Interstitial Ta in diamond cubic Si (space group Fd-3m) (charge +2, spin 3/2, about Td symmetry, nucleus: Si with 4 Si at 2.35 to 2.44 Å and 1 Ta at 2.79 Å, 2.79 Å from the atom with the most spin, mean of 6 alike) was studied in HSE06 (remark: sensitive to the k-mesh), where its net spin within the atom's Voronoi cell equals 0.139 electrons, its site-projected net spin of s character (PAW sphere) equals 0.001 electrons, its PAW-sphere p spin population of the atom equals 0.041 electrons and its atomic d spin population ρ_d (PAW sphere) equals 0.002 electrons.